| Compound | Case | Method | Remark | Activation barrier relative to the start of the reaction pathway [eV] | Overall activation energy, largest rise from any state to a later one, with desorption included [eV] |
|---|---|---|---|---|---|
| hydroxylated α-cristobalite SiO2(101) with 4.9 single silanols per nm² | reaction O-H* + WCl5 → O-WCl4* + HCl (first ligand exchange), periodic surface cell, 1.63 nm² | RPBE//r2SCAN+rVV10 | r2SCAN+rVV10 missed its lab check on barriers; a higher saddle may lie on the way; no saddle was found | -0.18 | 0.20 |